{"formula": "Al2CS", "sg": "P-4m2, tetragonal", "xc": "mBEEF", "reciprocal of the direction-averaged inverse hole effective mass [m0]": 0.505}
{"formula": "LuSc3In2N6 (lutetium scandium indium nitride)", "sg": "P3m1, trigonal", "xc": "PBEsol", "reciprocal of the direction-averaged inverse hole effective mass [m0]": 0.414}
{"formula": "Ca3SeTe2", "sg": "P-3m1, trigonal", "xc": "MS0", "reciprocal of the direction-averaged inverse hole effective mass [m0]": 0.409}
{"formula": "Al3PBi2", "sg": "P3m1, trigonal", "xc": "TASK", "reciprocal of the direction-averaged inverse hole effective mass [m0]": 0.194}
{"formula": "Zn3AsBr2Cl", "sg": "Pm", "xc": "r2SCAN", "reciprocal of the direction-averaged inverse hole effective mass [m0]": 0.332, "max. Γ phonon freq. (computed cell) [cm^-1]": 298.8, "formation energy referenced to the Pm phases of Zn3AsCl3 and Zn3AsBr3 [meV atom⁻¹]": -3.116}
{"formula": "Al5GaTe6 (aluminum gallium telluride)", "sg": "Cm, monoclinic", "xc": "LDA", "reciprocal of the direction-averaged inverse hole effective mass [m0]": 0.472, "formation energy referenced to the C2/m phases of GaTe and AlTe [meV atom⁻¹]": -2.945}
{"formula": "GaAl2As2Sb", "sg": "Imm2", "xc": "r2SCAN", "remark": "doubtful", "reciprocal of the direction-averaged inverse hole effective mass [m0]": 0.209}
{"formula": "InGa3Al4P8 (indium gallium aluminum phosphide)", "sg": "R3m, rhombohedral", "xc": "MVS", "reciprocal of the direction-averaged inverse hole effective mass [m0]": 0.450}
{"formula": "Cs2NaRhI4Br2", "sg": "C2/m", "xc": "r2SCAN", "remark": "doubtful", "reciprocal of the direction-averaged inverse hole effective mass [m0]": 1.328}
{"formula": "Li2CaOS", "sg": "P4/mmm, tetragonal", "xc": "MS-PBEl", "reciprocal of the direction-averaged inverse hole effective mass [m0]": 0.778}
{"formula": "SnHg2ZnTe4 (tin mercury zinc telluride)", "sg": "R3m, rhombohedral", "xc": "PBEsol", "remark": "doubtful: the gap is so narrow that the bands may be inverted", "reciprocal of the direction-averaged inverse hole effective mass [m0]": 0.378}
{"formula": "Ba4TeSe3", "sg": "R-3m, rhombohedral", "xc": "N12", "reciprocal of the direction-averaged inverse hole effective mass [m0]": 0.623}
{"formula": "HgSc2SeTe3", "sg": "P1, triclinic", "xc": "r2SCAN", "reciprocal of the direction-averaged inverse hole effective mass [m0]": 1.668}
{"formula": "Na2WO2F4", "sg": "C2/m", "xc": "vdW-DF2", "remark": "doubtful", "reciprocal of the direction-averaged inverse hole effective mass [m0]": 3.047}
{"formula": "Na2CdSnCl6 (sodium cadmium tin chloride)", "sg": "R3, rhombohedral", "xc": "r2SCAN", "reciprocal of the direction-averaged inverse hole effective mass [m0]": 1.679}
{"formula": "Lu3GaAlN5 (lutetium gallium aluminum nitride)", "sg": "I4mm, tetragonal", "xc": "r2SCAN", "reciprocal of the direction-averaged inverse hole effective mass [m0]": 0.297}
{"formula": "ZnGeN2", "sg": "I-42d", "xc": "r2SCAN", "reciprocal of the direction-averaged inverse hole effective mass [m0]": 0.447}
{"formula": "WMo3S8 (tungsten molybdenum sulfide)", "sg": "P-6m2, hexagonal", "xc": "GFN1-xTB (tight binding)", "remark": "doubtful: it relaxed to a cell whose proportions differ from the given one's by over 8%", "reciprocal of the direction-averaged inverse hole effective mass [m0]": 0.861, "Hill-averaged shear modulus G_H [GPa]": 27.13, "Young's modulus (Voigt–Reuss–Hill average) [GPa]": 70.06, "elastic modulus C11 [GPa]": 163.1, "elastic modulus C12 [GPa]": 41.56}
{"formula": "BaHfV2O8 (barium hafnium vanadium oxide)", "sg": "P-3m1, trigonal", "xc": "optB88-vdW+U", "remark": "doubtful", "reciprocal of the direction-averaged inverse hole effective mass [m0]": 2.182}
{"formula": "ZnInGaS4 (zinc indium gallium sulfide)", "sg": "I-4, tetragonal", "xc": "SOGGA", "reciprocal of the direction-averaged inverse hole effective mass [m0]": 0.401}
{"formula": "Rb4HI3", "sg": "Pm-3m", "xc": "LDA", "reciprocal of the direction-averaged inverse hole effective mass [m0]": 4.239, "Hill-averaged shear modulus G_H [GPa]": 6.56, "Young's modulus (Voigt–Reuss–Hill average) [GPa]": 17.09, "max. Γ phonon freq. (computed cell) [cm^-1]": 191.1, "ν_H": 0.303, "polycrystalline longitudinal elastic wave velocity v_l [km s⁻¹]": 2.562}
{"formula": "Sr3BrCl5", "sg": "Amm2, orthorhombic", "xc": "PBEsol", "remark": "doubtful", "reciprocal of the direction-averaged inverse hole effective mass [m0]": 2.009}
{"formula": "Cs2Sn2O3 (cesium tin oxide)", "sg": "R-3m, rhombohedral", "xc": "r2SCAN", "reciprocal of the direction-averaged inverse hole effective mass [m0]": 0.266}
{"formula": "Cd2HgBe2S5 (cadmium mercury beryllium sulfide)", "sg": "R3m, rhombohedral", "xc": "PBEsol", "reciprocal of the direction-averaged inverse hole effective mass [m0]": 0.512}